DFT results

[r²SCAN on rescaled PBEsol geometries] Ni (Fm-3m), free-standing 1.73 nm thick (100) film, 10 atomic layers (remark: a lower magnetic state may have been missed): highest atom-resolved magnetic moment = 0.81 μB, minimum local magnetic moment (negative if antiparallel to the largest) = 0.74 μB, summed site magnetic moments Σm_i per 10-atom cell = 7.58 μB